Relaxed structures from a DFT study of Mg on Zn's site at the perfect screw dislocation in ZnS (F-43m)

They can include metastable forms and reference structures, such as a clean host or a free molecule. Learned potentials proposed many of the starting structures, and made any amorphous part.

The defect in the dipole's cell (MgS288Zn287), relaxed in r2SCAN:
576
Lattice="20.1315 -18.6379 1.9058 19.5898 18.6379 -1.9058 0 0 15.2456" pbc="T T T"
Zn 27.185 9.743 -0.75
Zn 24.975 6.639 -0.654
Zn 13.948 9.659 -0.684
S 24.98 8.971 -0.604
S 13.952 11.987 -0.635
S 22.778 5.852 -0.538
Zn 18.36 6.575 -0.528
S 18.363 8.907 -0.537
Zn 20.558 9.705 -0.512
S 20.551 12.036 -0.396
Zn 16.142 12.772 -0.437
Zn 22.744 12.833 -0.433
S 16.102 15.095 -0.188
S 22.698 15.163 -0.205
Zn 18.281 15.903 -0.133
S 1.88 -0.384 0.165
Zn 4.06 0.425 0.216
Zn 37.176 0.351 0.247
S 34.991 -0.457 0.334
Zn 11.922 -2.744 0.398
S 8.47 -0.35 0.41
S 4.031 2.749 0.443
S 29.671 -3.428 0.542
Zn 6.221 3.536 0.618
Zn 32.728 3.451 0.635
Zn 30.506 0.364 0.742
S 6.225 5.864 0.667
Zn 29.669 -5.763 0.771
S 30.519 2.69 0.837
S 32.712 5.787 0.783
Zn 8.434 6.609 0.888
Zn 28.293 6.615 1.018
Zn 10.633 9.72 0.952
Zn 9.795 -5.763 1.125
S 10.657 2.679 1.067
S 12.852 5.783 1.124
S 28.289 8.95 1.128
Zn 10.637 0.352 1.16
S 26.084 5.869 1.238
S 15.057 8.886 1.235
S 7.592 -6.558 1.306
Zn 12.865 3.446 1.27
Zn 26.08 3.542 1.285
Zn 15.055 6.554 1.282
Zn 23.867 9.736 1.318
S 9.809 -3.431 1.361
S 17.285 2.682 1.445
S 19.472 5.814 1.384
Zn 21.667 6.613 1.37
S 21.67 8.945 1.387
Zn 17.254 9.672 1.365
Zn 31.785 -2.742 1.505
S 28.34 -0.326 1.49
S 23.889 2.758 1.461
Zn 19.477 3.483 1.491
S 17.25 12.002 1.464
S 23.862 12.069 1.451
Zn 19.439 12.802 1.523
Zn 5.293 -2.665 1.634
S 15.129 -0.458 1.57
S 21.74 -0.382 1.738
Zn 17.315 0.352 1.657
Zn 23.916 0.434 1.688
Zn 21.578 15.935 1.73
S 19.394 15.128 1.75
S 19.663 -3.51 2.058
Zn 15.257 -2.763 2.074
Zn 21.847 -2.702 2.076
S 5.168 -0.359 2.104
S 38.302 -0.417 2.122
Zn 0.765 0.389 2.093
S 26.279 -3.365 2.203
Zn 19.747 -15.161 2.319
S 17.511 -6.637 2.345
Zn 19.7 -5.837 2.286
S 13.085 -3.557 2.31
Zn 28.462 -2.59 2.285
Zn 33.846 0.311 2.29
Zn 7.339 0.448 2.318
S 17.554 -15.958 2.365
S 19.738 -12.83 2.427
Zn 21.933 -12.039 2.44
S 21.926 -9.709 2.424
Zn 17.521 -8.967 2.445
S 24.057 -6.595 2.35
Zn 15.326 -12.084 2.53
Zn 24.121 -8.922 2.491
Mg 26.335 -5.78 2.51
S 31.669 -0.518 2.498
S 33.83 2.653 2.508
S 7.335 2.766 2.536
S 15.325 -9.752 2.577
Zn 13.105 -5.873 2.551
S 28.562 -9.693 2.686
S 30.769 -6.583 2.733
Zn 31.606 6.582 2.716
Zn 29.4 3.485 2.788
S 9.542 5.813 2.824
Zn 10.903 -8.918 2.861
Zn 9.54 3.478 2.928
S 29.401 5.82 2.894
S 11.741 8.916 2.888
S 10.902 -6.583 2.985
Zn 11.747 6.58 3.002
Zn 13.949 9.66 3.127
Zn 27.185 9.743 3.061
Zn 32.972 -5.872 3.164
Zn 6.474 -5.786 3.244
S 11.807 -0.521 3.216
S 13.97 2.652 3.208
S 27.195 2.775 3.18
S 16.164 5.781 3.203
Zn 24.975 6.639 3.158
S 24.98 8.971 3.207
S 13.952 11.988 3.177
Zn 16.167 3.446 3.329
S 22.777 5.853 3.274
Zn 18.36 6.575 3.283
S 18.363 8.907 3.273
Zn 20.558 9.705 3.299
S 32.948 -3.556 3.406
Zn 8.592 -2.621 3.42
Zn 13.983 0.31 3.426
Zn 27.198 0.457 3.396
S 20.59 2.719 3.409
Zn 22.779 3.523 3.364
S 20.551 12.036 3.415
Zn 16.141 12.772 3.374
Zn 22.744 12.833 3.378
S 6.423 -3.449 3.491
Zn 35.12 -2.762 3.642
S 18.44 -0.417 3.593
S 25.022 -0.334 3.618
Zn 20.624 0.391 3.621
S 16.102 15.096 3.623
S 22.698 15.163 3.606
Zn 18.281 15.904 3.678
Zn 18.549 -2.735 3.942
S 16.37 -3.543 3.998
S 22.968 -3.475 4.013
S 1.88 -0.384 3.976
Zn 4.06 0.425 4.027
Zn 25.146 -2.637 4.08
S 34.991 -0.457 4.147
Zn 37.177 0.352 4.059
S 20.862 -15.921 4.212
S 20.801 -6.605 4.211
Zn 16.405 -5.867 4.247
Zn 22.988 -5.808 4.248
Zn 11.922 -2.744 4.209
S 8.47 -0.351 4.221
Zn 16.438 -15.192 4.293
Zn 23.052 -15.122 4.259
S 23.049 -12.792 4.349
Zn 18.629 -12.066 4.34
S 18.628 -9.733 4.35
Zn 20.823 -8.937 4.324
S 4.03 2.748 4.255
S 16.432 -12.858 4.42
S 25.253 -9.672 4.414
S 14.215 -6.652 4.445
S 29.674 -3.435 4.356
Zn 32.725 3.446 4.446
Zn 6.221 3.535 4.43
Zn 25.247 -12.004 4.465
Zn 14.217 -8.979 4.496
S 27.51 -6.599 4.497
S 6.225 5.862 4.479
Zn 27.471 -8.93 4.587
Zn 29.692 -5.769 4.617
Zn 30.497 0.353 4.555
S 30.515 2.681 4.649
S 32.71 5.783 4.594
S 12.009 -9.72 4.737
Zn 8.438 6.595 4.708
Zn 28.293 6.614 4.83
Zn 10.641 9.711 4.769
Zn 9.795 -5.763 4.936
S 10.656 2.679 4.879
S 12.852 5.783 4.935
S 28.289 8.95 4.94
Zn 10.637 0.352 4.971
S 26.084 5.869 5.05
S 15.057 8.886 5.046
S 7.592 -6.558 5.117
Zn 12.865 3.445 5.082
Zn 26.079 3.542 5.098
Zn 15.056 6.554 5.093
Zn 23.867 9.736 5.13
S 9.809 -3.431 5.172
S 19.472 5.814 5.195
Zn 21.666 6.613 5.182
S 21.67 8.945 5.198
Zn 17.254 9.672 5.177
Zn 31.784 -2.743 5.318
S 28.329 -0.352 5.301
S 17.285 2.682 5.256
S 23.887 2.761 5.276
Zn 19.477 3.483 5.302
S 17.25 12.002 5.276
S 23.862 12.069 5.262
Zn 19.439 12.802 5.334
Zn 5.293 -2.665 5.445
S 15.129 -0.458 5.38
Zn 17.314 0.352 5.468
Zn 23.913 0.439 5.507
Zn 21.578 15.936 5.542
S 21.737 -0.382 5.551
S 19.394 15.129 5.562
S 19.662 -3.509 5.87
Zn 15.256 -2.763 5.885
Zn 21.846 -2.701 5.889
S 5.168 -0.359 5.916
S 38.303 -0.417 5.934
Zn 0.766 0.391 5.904
S 26.281 -3.453 6.029
Zn 19.749 -15.156 6.13
Zn 19.697 -5.836 6.104
S 13.085 -3.558 6.121
Zn 28.452 -2.625 6.103
Zn 33.844 0.311 6.101
Zn 7.339 0.448 6.13
S 17.556 -15.955 6.177
S 19.743 -12.825 6.238
S 21.941 -9.695 6.235
S 17.51 -6.637 6.159
S 24.134 -6.568 6.168
Zn 15.324 -12.085 6.342
Zn 21.938 -12.028 6.251
Zn 17.521 -8.968 6.258
Zn 24.14 -8.903 6.302
Zn 26.34 -5.793 6.316
S 31.667 -0.52 6.311
S 33.83 2.653 6.32
S 7.335 2.765 6.348
S 15.324 -9.753 6.389
Zn 13.105 -5.873 6.362
S 28.573 -9.711 6.515
Zn 31.605 6.581 6.527
S 30.785 -6.591 6.563
Zn 29.398 3.481 6.599
S 9.546 5.807 6.641
Zn 10.903 -8.919 6.673
Zn 9.541 3.473 6.743
S 29.4 5.817 6.705
S 11.746 8.911 6.705
S 10.902 -6.584 6.796
Zn 11.749 6.576 6.816
Zn 13.952 9.657 6.941
Zn 27.184 9.742 6.873
Zn 32.982 -5.873 6.984
S 11.806 -0.521 7.027
S 13.97 2.652 7.019
S 27.194 2.767 6.99
S 16.164 5.78 7.014
Zn 24.974 6.639 6.97
S 24.979 8.971 7.019
S 13.956 11.985 6.993
Zn 6.473 -5.786 7.055
Zn 16.167 3.446 7.14
S 22.776 5.854 7.086
Zn 18.36 6.575 7.094
S 18.364 8.908 7.084
Zn 20.558 9.705 7.11
S 32.949 -3.557 7.218
Zn 8.592 -2.621 7.232
Zn 13.982 0.31 7.237
Zn 27.199 0.448 7.205
S 20.589 2.719 7.221
Zn 22.777 3.524 7.177
S 20.552 12.037 7.226
Zn 16.144 12.772 7.187
Zn 22.744 12.834 7.189
S 6.423 -3.449 7.303
S 18.439 -0.416 7.405
S 25.027 -0.358 7.421
Zn 20.622 0.392 7.434
S 16.102 15.096 7.435
S 22.698 15.163 7.417
Zn 35.12 -2.761 7.454
Zn 18.281 15.904 7.49
S 16.369 -3.543 7.809
S 22.967 -3.475 7.823
Zn 18.548 -2.734 7.753
S 1.88 -0.383 7.787
Zn 4.06 0.426 7.839
Zn 25.152 -2.665 7.887
Zn 37.177 0.353 7.87
S 20.862 -15.92 8.023
S 20.819 -6.603 8.017
Zn 11.921 -2.745 8.02
S 34.991 -0.456 7.958
S 8.471 -0.351 8.033
Zn 16.438 -15.192 8.104
Zn 23.052 -15.12 8.07
Zn 20.828 -8.934 8.134
Zn 16.403 -5.866 8.06
Zn 23.012 -5.805 8.052
S 4.031 2.75 8.066
S 16.434 -12.857 8.231
S 23.05 -12.789 8.16
Zn 18.631 -12.064 8.151
S 18.633 -9.731 8.16
S 25.252 -9.669 8.226
S 27.46 -6.564 8.244
S 29.671 -3.434 8.166
Zn 6.221 3.537 8.241
Zn 25.248 -12.002 8.276
Zn 14.216 -8.979 8.308
S 14.214 -6.652 8.257
Zn 32.725 3.447 8.258
S 6.225 5.865 8.29
Zn 27.459 -8.902 8.381
Zn 29.662 -5.766 8.412
Zn 30.496 0.354 8.368
S 32.711 5.784 8.405
S 12.009 -9.722 8.548
S 30.515 2.681 8.46
Zn 8.435 6.608 8.513
Zn 28.292 6.612 8.64
Zn 10.636 9.716 8.577
Zn 9.794 -5.764 8.748
S 10.658 2.676 8.692
S 12.854 5.78 8.748
Zn 10.637 0.349 8.784
S 28.289 8.948 8.751
S 7.592 -6.558 8.929
Zn 12.867 3.444 8.894
Zn 26.08 3.538 8.907
S 26.084 5.866 8.86
Zn 15.057 6.552 8.905
S 15.06 8.884 8.859
Zn 23.867 9.737 8.941
S 9.809 -3.431 8.983
S 19.471 5.815 9.007
Zn 21.665 6.614 8.994
S 21.669 8.946 9.01
Zn 17.255 9.671 8.989
Zn 31.784 -2.744 9.129
S 28.33 -0.351 9.114
S 17.284 2.683 9.068
S 23.889 2.751 9.083
Zn 19.476 3.483 9.114
S 17.253 12.001 9.088
S 23.862 12.07 9.074
Zn 19.441 12.802 9.146
S 15.128 -0.457 9.192
Zn 5.293 -2.665 9.257
Zn 17.313 0.353 9.28
Zn 23.918 0.427 9.309
S 21.738 -0.383 9.36
S 19.395 15.129 9.373
Zn 21.578 15.936 9.353
S 19.662 -3.51 9.68
Zn 15.255 -2.762 9.696
Zn 21.845 -2.702 9.699
S 5.168 -0.359 9.727
S 38.303 -0.417 9.745
Zn 0.766 0.391 9.716
S 26.282 -3.449 9.842
Zn 19.749 -15.156 9.942
Zn 19.705 -5.837 9.908
S 13.084 -3.558 9.932
Zn 28.452 -2.622 9.915
Zn 33.844 0.311 9.913
Zn 7.339 0.448 9.941
S 17.556 -15.955 9.988
S 19.743 -12.824 10.05
S 21.941 -9.695 10.047
S 17.515 -6.637 9.968
S 24.131 -6.569 9.98
Zn 21.939 -12.027 10.063
Zn 17.523 -8.967 10.068
Zn 24.139 -8.902 10.115
Zn 26.332 -5.786 10.103
S 31.667 -0.52 10.122
S 33.83 2.653 10.131
Zn 15.325 -12.084 10.153
S 15.326 -9.753 10.199
Zn 13.103 -5.873 10.173
S 7.335 2.766 10.158
S 28.565 -9.695 10.312
Zn 31.605 6.581 10.338
S 30.77 -6.587 10.361
Zn 29.399 3.482 10.411
S 9.545 5.811 10.446
Zn 10.902 -8.92 10.484
S 29.4 5.817 10.516
S 11.744 8.914 10.512
S 10.901 -6.584 10.608
Zn 9.54 3.477 10.551
Zn 11.748 6.579 10.626
Zn 27.184 9.742 10.684
Zn 32.972 -5.873 10.791
S 11.807 -0.521 10.84
S 13.97 2.651 10.832
S 27.195 2.768 10.801
S 16.164 5.78 10.827
Zn 24.975 6.638 10.78
S 24.979 8.97 10.83
Zn 13.951 9.658 10.751
S 13.956 11.986 10.799
Zn 6.473 -5.786 10.866
S 22.777 5.851 10.895
Zn 18.36 6.575 10.906
S 18.364 8.907 10.897
Zn 20.558 9.706 10.923
S 32.947 -3.557 11.029
Zn 8.592 -2.621 11.043
Zn 13.983 0.31 11.05
Zn 27.198 0.45 11.017
S 20.59 2.719 11.032
Zn 16.167 3.446 10.953
Zn 22.779 3.522 10.984
S 20.552 12.037 11.039
Zn 16.144 12.772 10.997
Zn 22.745 12.834 11.001
S 6.423 -3.449 11.114
S 18.439 -0.417 11.215
S 25.027 -0.356 11.231
Zn 20.623 0.391 11.243
S 16.103 15.095 11.246
S 22.699 15.163 11.229
Zn 35.119 -2.763 11.265
Zn 18.281 15.903 11.301
S 16.368 -3.543 11.62
S 22.965 -3.475 11.634
Zn 18.547 -2.734 11.563
S 1.88 -0.384 11.599
Zn 4.06 0.425 11.65
Zn 25.15 -2.663 11.698
Zn 37.177 0.352 11.681
S 20.862 -15.92 11.835
S 20.817 -6.603 11.827
Zn 11.922 -2.744 11.832
S 34.991 -0.457 11.769
S 8.47 -0.35 11.844
Zn 16.438 -15.192 11.916
Zn 23.052 -15.119 11.881
Zn 20.828 -8.934 11.945
Zn 16.403 -5.867 11.867
Zn 23.01 -5.805 11.862
S 4.031 2.749 11.877
S 16.434 -12.857 12.042
S 23.05 -12.789 11.971
Zn 18.631 -12.064 11.962
S 18.633 -9.731 11.971
S 25.252 -9.669 12.038
S 27.456 -6.561 12.029
S 29.67 -3.431 11.978
Zn 25.247 -12.001 12.087
Zn 14.216 -8.979 12.118
S 14.214 -6.652 12.067
Zn 32.725 3.447 12.069
Zn 6.221 3.536 12.052
S 6.225 5.864 12.101
Zn 27.458 -8.898 12.187
Zn 29.659 -5.764 12.217
Zn 30.497 0.355 12.179
S 32.71 5.784 12.217
S 30.516 2.682 12.271
Zn 8.436 6.604 12.321
S 12.008 -9.722 12.359
Zn 10.636 9.718 12.386
S 10.657 2.679 12.503
Zn 28.293 6.614 12.451
Zn 9.794 -5.763 12.559
Zn 10.637 0.352 12.595
S 12.852 5.782 12.559
S 28.289 8.95 12.562
S 7.592 -6.558 12.74
Zn 12.866 3.445 12.705
Zn 26.08 3.541 12.718
S 26.084 5.869 12.671
Zn 15.056 6.553 12.717
S 15.058 8.885 12.67
S 9.809 -3.431 12.795
S 19.472 5.814 12.818
Zn 21.667 6.612 12.804
S 21.67 8.945 12.821
Zn 17.254 9.672 12.8
Zn 23.867 9.736 12.752
Zn 31.783 -2.744 12.941
S 28.33 -0.349 12.925
S 17.285 2.682 12.88
S 23.889 2.757 12.893
Zn 19.477 3.482 12.925
S 17.25 12.002 12.899
S 23.862 12.069 12.885
S 15.129 -0.458 13.004
Zn 19.439 12.802 12.957
Zn 5.293 -2.665 13.068
Zn 17.315 0.352 13.091
Zn 23.915 0.434 13.115
S 21.738 -0.382 13.171
S 19.394 15.128 13.185
Zn 21.578 15.936 13.165
S 19.659 -3.509 13.49
Zn 15.256 -2.763 13.508
Zn 21.843 -2.701 13.508
S 5.168 -0.359 13.538
Zn 0.766 0.39 13.527
S 38.302 -0.417 13.556
Zn 19.695 -5.837 13.713
S 13.085 -3.558 13.744
S 26.279 -3.445 13.652
Zn 28.45 -2.62 13.726
Zn 33.845 0.311 13.723
S 17.556 -15.956 13.8
Zn 19.749 -15.157 13.753
S 17.508 -6.638 13.777
S 24.129 -6.568 13.79
Zn 7.339 0.449 13.752
S 19.743 -12.825 13.861
Zn 21.938 -12.028 13.875
S 21.94 -9.695 13.859
Zn 17.52 -8.968 13.878
Zn 24.138 -8.902 13.927
Zn 26.333 -5.785 13.895
S 31.668 -0.518 13.933
S 33.83 2.653 13.942
Zn 15.324 -12.085 13.964
S 15.324 -9.753 14.01
Zn 13.105 -5.873 13.985
S 7.335 2.766 13.97
S 28.568 -9.701 14.114
Zn 31.606 6.583 14.15
S 30.779 -6.585 14.162
Zn 29.4 3.486 14.221
Zn 10.902 -8.919 14.295
S 9.543 5.814 14.258
S 29.401 5.82 14.328
S 11.741 8.916 14.323
S 10.902 -6.584 14.419
Zn 9.54 3.479 14.363
Zn 11.747 6.581 14.437
Zn 32.978 -5.872 14.598
S 13.97 2.652 14.643
S 27.196 2.774 14.612
S 16.164 5.78 14.638
Zn 6.474 -5.786 14.678
S 11.807 -0.521 14.65
S 32.949 -3.557 14.84
Zn 27.201 0.457 14.827
S 20.591 2.719 14.844
Zn 16.167 3.446 14.764
Zn 22.78 3.522 14.796
S 6.423 -3.449 14.925
Zn 8.592 -2.621 14.855
Zn 13.983 0.31 14.861
S 18.441 -0.417 15.027
S 25.025 -0.338 15.039
Zn 35.12 -2.762 15.076
Zn 20.625 0.391 15.055
S 16.37 -3.543 15.432
S 22.964 -3.473 15.442
Zn 18.549 -2.735 15.376
Zn 25.142 -2.637 15.495
S 20.862 -15.921 15.646
S 20.799 -6.605 15.631
Zn 16.438 -15.192 15.727
Zn 23.052 -15.122 15.692
Zn 16.405 -5.867 15.681
Zn 22.986 -5.806 15.661
S 23.049 -12.792 15.783
Zn 18.629 -12.066 15.773
S 18.628 -9.733 15.782
S 25.251 -9.671 15.85
Zn 20.823 -8.937 15.755
S 27.48 -6.575 15.8
S 16.432 -12.858 15.853
Zn 25.247 -12.004 15.898
Zn 14.217 -8.979 15.93
S 14.215 -6.651 15.879
Zn 27.462 -8.906 15.988
S 12.009 -9.72 16.17
